HSE06-D3(BJ)//r²SCAN+rVV10 with a ωB97M-V cluster correction gives the reaction O-P(NMe2)2* + H2O → O-P(NMe2)(OH)* + HNMe2 (co-reactant's ligand exchange; following O-H* + P(NMe2)3 → O-P(NMe2)2* + HNMe2; the grafted P is bonded to one O of the surface) on low-cristobalite SiO2(101) carrying 4.9 single (Q³) SiOH groups per 100 Å² (1.63 nm² cell) (remark: not checked against measurements) an energy change on reactant adsorption (adsorbed minus separated) of -0.77 eV, a ΔE_rxn (separated reactants → separated products) of -0.04 eV, a reaction energy ΔE from non-interacting reactants to adsorbed products, desorption not included of -0.73 eV and a desorption energy of the gas-phase product of 0.69 eV.

HSE06-D3(BJ)//r²SCAN+rVV10 predicts that the reaction ZrCp(NMe2)3 → Zr(C5H5)(NMe2)2* + NMe2* (dissociative adsorption) on Si(100)-p(2×2), bare, with buckled dimers (1.18 nm² cell) (remark: not checked against measurements) has an energy change on reactant adsorption (adsorbed minus separated) of -3.84 eV, a reaction energy ΔE (separated reactants → product) of -4.32 eV and a reaction energy from infinitely separated reactants to the product, best site found of -5.35 eV.